Calculated properties

| Formula | Space group | Method | Remark | Result |
|---|---|---|---|---|
| AlFe$_{2}$Cr | Fm$\bar{3}$m, No. 225 | DFT (PBE) | doubtful: the cell isn't fully relaxed | volume 11.3 Å³/atom |
| CoMn | P4/mmm, No. 123 | DFT (PBE) | - | calculated band gap 0.00 eV |